DFT results

* Mg2Al2O5 (space group Ima2): r2SCAN+D3(BJ) (remark: without LO-TO splitting) highest zone-center phonon frequency 853 cm⁻¹
* ScCu4Cd (space group F-43m), biaxial ε∥ = +1.2%, (110) plane: r2SCAN density 7.875 g/cm³, mean distance to the nearest neighbour 2.606 Å, shortest distance from Cu to its first shell of neighbours 2.445 Å, longest distance from Cu to its first shell of neighbours 2.508 Å, strain normal to the (110) plane -0.843 %
* YZn3Al4 (space group P4/mmm): r2SCAN+SOC theoretical band gap 0.00 eV
* Sr2AuO2Cl (space group R-3m): LDA (remark: doubtful: it includes the strain energy of another functional's geometry) formation energy -2.33 eV per atom